Compound  Case  Theory  Remark  Transition level above valence band (-1/-2) [eV]  Transition level above valence band (-2/-3) [eV]
wurtzite GaN  Mg-vacancy pair (Mg_Ga–V_Ga)  DFT (r2SCAN)  Mg_Ga–v_Ga can rearrange into a lower defect  1.25  1.69